DFT results

amorphous SiCN:H dielectric whose H atomic fraction is 39% (represented by Si36N22C28H54), reaction Si-C + H2O → Si-OH + H-C of one molecule with one Si-C bond, for one 1.92 Å Si–C bond selected for low transition-state energy, attacked Si coordinated by 2 N and 2 C, leaving C by 1 H and 3 Si, at 93°, 102° and 146° to the breaking bond / r2SCAN on r2SCAN+rVV10 geometries (remark: not checked against measurements; the glass is a bond-switching model) / pre-reaction complex (PRC) formation energy from the free gas molecule and the empty glass host: -0.27 eV